{"compound": "NbDyO4", "space_group": "I41/a", "method": "DFT (r2SCAN)", "remark": "elastically unstable", "elastic constant (C16) [GPa]": 53.3}
{"compound": "Zn9Zr2Sc", "space_group": "R-3m", "method": "DFT (r2SCAN)", "log moment slope with log volume": 0.37, "hydrostatic bulk modulus [GPa]": 105}
{"compound": "PdRuMgSc", "space_group": "P4mm", "method": "DFT (r2SCAN)", "mean Bader basin volume (Sc) [Å³]": 10.2, "mean Bader basin volume (Mg) [Å³]": 5.5, "mean Bader basin volume (Ru) [Å³]": 24.6, "mean Bader basin volume (Pd) [Å³]": 24.4}
{"compound": "SnGa3Pd4Y2", "space_group": "P-4m2", "method": "DFT (r2SCAN)", "colour CIELAB (L*)": 79, "colour CIELAB (a*)": 3, "colour CIELAB (b*)": 11, "colour CIELAB (C*)": 12}
{"compound": "LaHfTaO6", "space_group": "P-31c", "method": "DFT (r2SCAN)", "distance to the next valence band [eV]": 0.02}
{"compound": "Sn4AuCu2", "space_group": "R-3m", "method": "DFT (r2SCAN)", "mean Bader basin volume (Cu) [Å³]": 15.0, "mean Bader basin volume (Au) [Å³]": 24.2, "mean Bader basin volume (Sn) [Å³]": 23.6}
{"compound": "LaBaSb2Se6", "space_group": "P21/c", "method": "r2SCAN+rVV10", "calculated least direct gap [eV]": 1.27, "calculated band gap with spin-orbit coupling [eV]": 0.74}
{"compound": "MgAgTl2Br5", "space_group": "Cmc21", "method": "r2SCAN+rVV10", "field gradient Vzz (Ag) [×10²¹ V/m²]": 9.86, "field gradient's asymmetry (Ag)": 0.70, "field gradient Vzz (Mg) [×10²¹ V/m²]": 0.36, "field gradient's asymmetry (Mg)": 0.34, "quadrupole coupling size (Mg) [MHz]": 1.75, "highest NQR line (Mg) [MHz]": 0.513}
{"compound": "NiInGa4", "space_group": "P21/m", "method": "DFT (r2SCAN)", "states at the Fermi level [per eV per atom]": 0.31}
{"compound": "Y2MnSnO6", "space_group": "R3", "method": "hybrid DFT (HSE06)", "calculated least direct gap [eV]": 3.34, "calculated band gap with spin-orbit coupling [eV]": 3.34}
{"compound": "InMnV6", "space_group": "Pm-3", "method": "DFT (r2SCAN)", "mean spins with what they induce (V) [μB]": 0.50, "mean spins with what they induce (Mn) [μB]": 2.64}
{"compound": "PtPd2Ca", "space_group": "R-3m", "method": "DFT (r2SCAN)", "field gradient Vzz (Pd) [×10²¹ V/m²]": -6.16, "field gradient's asymmetry (Pd)": 0.39, "quadrupole coupling size (Pd) [MHz]": 98.3, "highest NQR line (Pd) [MHz]": 28.7}
{"compound": "GdCsSe4", "space_group": "P4/nbm", "method": "r2SCAN+rVV10 shifted to the HSE06 gap", "calculated onset above band gap [eV]": 0.93, "onset of direct absorption at 10 per μm [eV]": 2.67, "direct absorption at 589 nm [per μm]": 0.00, "efficiency of an ideal solar cell 0.5 μm thick by direct absorption [%]": 9.0}
{"compound": "Pd3NbZr4", "space_group": "P4/mmm", "method": "DFT (r2SCAN)", "resistivity times mean free path along worst axis [×10⁻¹⁶ Ω m²]": 18.4}
{"compound": "Sn2ZnMgBa", "space_group": "I-4m2", "method": "DFT (r2SCAN)", "density [g/cm³]": 5.57}
{"compound": "IrMnHf2", "space_group": "Fm-3m", "method": "DFT (r2SCAN)", "elastic constant (C11) [GPa]": 382, "elastic constant (C12) [GPa]": 114, "elastic constant (C44) [GPa]": 87.1}
{"compound": "ZrLiCsCl6", "space_group": "P-31c", "method": "r2SCAN+rVV10", "electrons per atom (filled shells, Cs 5p)": 6.0, "band centre from the valence band top (filled shells, Cs 5p) [eV]": -5.74, "electrons per atom (filled shells, Zr 4d)": 2.3, "electrons per atom (filled shells, Cl 3p)": 5.5, "band centre from the valence band top (filled shells, Cl 3p) [eV]": -1.14}
{"compound": "C20H32O2Si4", "space_group": "P-1", "method": "r2SCAN+rVV10 shifted to the HSE06 gap", "refractive index at 589 nm (at 20° from b)": 1.57, "refractive index at 589 nm (nearly perpendicular to the bc plane)": 1.75, "refractive index at 589 nm (at 12° from c)": 1.80}
{"compound": "Sn3Zn6Sc2", "space_group": "P-62m", "method": "DFT (r2SCAN)", "resistivity times mean free path along worst axis [×10⁻¹⁶ Ω m²]": 38.1}
{"compound": "Y4AsTe2S", "space_group": "P2/m", "method": "r2SCAN+rVV10", "band centre from the Fermi level (filled shells, Te 5s) [eV]": -12.52, "electrons per atom (filled shells, Te 5p)": 4.6, "band centre from the Fermi level (filled shells, Te 5p) [eV]": -4.12, "electrons per atom (filled shells, S 3p)": 4.6, "band centre from the Fermi level (filled shells, S 3p) [eV]": -5.54}
{"compound": "Sn2AlTi8", "space_group": "C2/m", "method": "DFT (r2SCAN)", "states at Fermi level with spin-orbit coupling [per eV per atom]": 0.70}
{"compound": "TlTmS2O8", "space_group": "C2/m", "method": "r2SCAN shifted to the HSE06 gap", "refractive index at 589 nm (at 7° from a)": 1.64, "refractive index at 589 nm (along b)": 1.64, "refractive index at 589 nm (nearly perpendicular to the ab plane)": 1.66}
{"compound": "Co3Ni4Rh", "space_group": "C2/m", "method": "DFT (r2SCAN)", "elastic constant (C46) [GPa]": -2.9}
{"compound": "AgPt", "space_group": "P-6m2", "method": "DFT (r2SCAN)", "states at the Fermi level [per eV per atom]": 0.39}
{"compound": "Sr2CaWO6", "space_group": "Fm-3m", "method": "DFT (r2SCAN)", "formation energy [eV per atom]": -2.99}
{"compound": "Sn2CuTi", "space_group": "P4/nmm", "method": "DFT (r2SCAN)", "interband ε2 (0.5 eV)": 45, "interband ε2 (0.75 eV)": 30, "interband ε2 (1 eV)": 23, "interband ε2 (1.25 eV)": 31, "interband ε2 (1.5 eV)": 31, "interband ε2 (2 eV)": 28}
{"compound": "PuMgK2S4", "space_group": "P2/m", "method": "DFT (r2SCAN)", "net magnetic moment [μB per atom]": 0.50}
{"compound": "Fe2MnAl", "space_group": "P4/mmm", "method": "DFT (r2SCAN)", "log moment slope with log volume": 0.54, "hydrostatic bulk modulus [GPa]": 151}
{"compound": "SrTeCl6", "space_group": "R-3", "method": "hybrid DFT (HSE06)", "calculated band gap [eV]": 3.77}
{"compound": "Ba3F8", "space_group": "Cm", "method": "DFT (r2SCAN)", "nearest neighbours (F–F) [Å]": 1.94, "nearest neighbours (Ba–F) [Å]": 2.52}
{"compound": "Co6Mn5V", "space_group": "Cmmm", "method": "DFT (r2SCAN)", "magnetisation [T]": 1.84, "spin polarisation at Fermi level [%]": 78}
{"compound": "Re2OCl8", "space_group": "C2/m", "method": "hybrid DFT (HSE06)", "calculated band gap [eV]": 1.20}